With r2SCAN on HSE06 geometries, we obtain for a vacancy–Nb defect pair (V(O)–Nb(Hf)) in monoclinic hafnium(IV) oxide (charge -2, spin 1/2, on the O site with 4 Hf at a mean 2.20 Å, about C1 symmetry, nucleus: O with 3 Hf at 2.03 to 2.15 Å, 3.5 Å from the atom with the most spin) an electric quadrupole interaction constant eQV_zz/h of O-17 of 0.74 MHz and a spin-up minus spin-down electron count in the atom's Voronoi cell of 0.031 electrons.

Calculations on an Y–N defect pair (Y(Zr)–N(O)) in m-zirconium(IV) oxide (charge +3, spin 1/2, on the O site with 3 Zr at a mean 2.09 Å, about C1 symmetry, nucleus: O with 4 Zr at 2.13 to 2.27 Å, 2.56 Å from the atom with the most spin) with r2SCAN on HSE06 geometries yield an electric quadrupole interaction constant eQV_zz/h of O-17 of -1.08 MHz and a spin-up minus spin-down electron count in the atom's Voronoi cell of 0.020 electrons.

With r2SCAN on HSE06 geometries, we obtain for a vacancy–C defect pair (V(Al)–C(Al)) in α-aluminum(III) oxide (space group R-3c) (charge +3, spin 5/2, about C1 symmetry, nucleus: O with 3 Al at 1.86 to 1.94 Å, 8.9 Å from the atom with the most spin, mean of 2 alike) an electric quadrupole interaction constant eQV_zz/h of O-17 of -11.1 MHz and a spin-up minus spin-down electron count in the atom's Voronoi cell of 0.686 electrons.

Calculations on Co on Hf's site in HfZrO4 (space group Pc) (polar orthorhombic phase, Hf and Zr in alternate (001) planes, charge -2, spin 3/2, about C1 symmetry, nucleus: O with 2 Zr at 2.08 to 2.20 Å, 1 Hf at 2.16 Å and 1 Co at 2.28 Å, 2.28 Å from the atom with the most spin) with r2SCAN on HSE06 geometries yield an electric quadrupole interaction constant eQV_zz/h of O-17 of -1.61 MHz and a spin-up minus spin-down electron count in the atom's Voronoi cell of 0.035 electrons.